{"compound": "reactant complex of the gas-phase addition Mo((CH3)3CN)2(N(CH3)2)2 + BH3 → MoH(BH2NC(CH3)3)((CH3)3CN)(N(CH3)2)2", "system": "spin-zero state", "method": "PBE0-D3(BJ)//ωB97X-D3(BJ)", "remark": "not checked against measurements", "enthalpy relative to the separated reactants at 298 K [kJ mol⁻¹]": -175.8}
{"compound": "reaction Mo(CH2CHCH2)Cp(CO)2* → Mo(cyclo[CCHCHCHCH])(CH2CHCH2)(CO)2* + H* on Mo(321) precovered with 10.8 NH per nm²", "system": "simulation cell of 1.67 nm² in the surface plane", "method": "rev-vdW-DF2", "remark": "this method missed its lab check on clean surfaces' barriers; the barrier may be far too high, as the top wasn't joined to the reactant; any barrier to entering the layer is left out; no saddle, as the path falls straight to the products", "highest energy on the proposed pathway, relative to the vapour-phase reactant [eV]": 0.01}
{"compound": "amorphous phase of In-Ga-Zn-O with 2:3:1 cation stoichiometry", "system": "O atom (of a hydroxyl; neighbours Ga at 1.91 Å (which has 4 O), Ga at 1.98 Å (5 O), In at 2.50 Å (6 O); H at 0.983 Å; 0.98 Å from the defect) at interstitial H (charge +1; as a hydroxyl; nearest metals Ga at 2.4 Å, Ga at 2.5 Å, Ga at 2.8 Å, Ga at 2.8 Å and In at 3.2 Å), 1 eV broadening applied, energy calibrant: measured ZnO peak", "method": "LAK with a full core hole on r²SCAN geometries", "remark": "such values missed their lab check; a learned potential made the glass", "O K-edge absorption onset at a cross section of 0.25 Mb [eV]": 534.64, "normalized first moment of the O K-edge XAS spectrum over 528–548 eV [eV]": 539.86, "oxygen K-edge absorption peak energy (1st of 2 peaks) [eV]": 536.6, "hν at the 2nd of 2 O K-edge absorption maxima [eV]": 540.3}
{"compound": "[CH3][N]1[Si]2[N]([CH3])[C]12[CH3] adsorbed on Ni/Si-terminated NiSi(010) (axes b < a < c)", "method": "rev-vdW-DF2", "remark": "this method missed its lab check", "ΔE_form (ref. CH4(g), NH3(g), SiH4(g), H2(g)) [eV]": 2.56}
{"compound": "polar orthorhombic ZrO2 with Ti substituting for 12.5% of the cations", "system": "(111) layer, +2% biaxial strain, one quasi-random Zr28Ti4O64 structure, lowest polarization-inversion path found with no constraint on the path, 32 formula units", "method": "r2SCAN meta-GGA", "remark": "not checked against measurements; the polar phase is strongly distorted", "energy barrier to polarisation reversal, ΔEb [meV per formula unit]": 2.8}
{"compound": "reaction of the SiGe oxide model cluster Si(OH)3-OGe(OH)3 with H3PO4 and H3O⁺ in water that breaks the Si–O bond", "system": "3 extra explicit H2O, [preassociated etchant] = 1 M, associative mechanism", "method": "ωB97M-V/SMD//B3LYP-D4", "remark": "this method missed its lab check", "product complex (PC) electronic energy relative to infinitely separated reactants [kJ mol⁻¹]": -61.8}
{"compound": "SiH4* ⟶ SiH3* + H* on a 4.0 nm⁻² Cp-precovered, Si-terminated CoSi2(111) surface", "system": "simulation cell of 1.49 nm² in the surface plane", "method": "harmonic transition-state theory on RPBE//rev-vdW-DF2", "remark": "the layer has a lower arrangement that the search missed; the barrier may be too high, as the path starts above the reactants' lowest state; the saddle has no imaginary mode on a rigid slab; the layer rearranges into a higher form than its reference, and a lower one may exist; DFT didn't follow the whole path; the reactant is unbound in this method, so this means little", "lg(k_fwd/s⁻¹) at 200 °C": -1.5, "lg(k_fwd/s⁻¹) at 300 °C": 0.7, "lg(k_fwd/s⁻¹) at 400 °C": 2.3}
{"compound": "bare monoclinic ZrO2(001)", "system": "ordered monolayer of the alcohol C18H38O (R-OH → RO* + H*, R = octadecyl, H* on a surface anion), 3.73 molecules per nm², 1 per cell", "method": "rev-vdW-DF2", "number of gauche defects in the tails [per cell]": 0, "average number of bonds to the surface [per molecule]": 2, "mean bond length between adsorbate O and surface Zr [Å]": 2.17}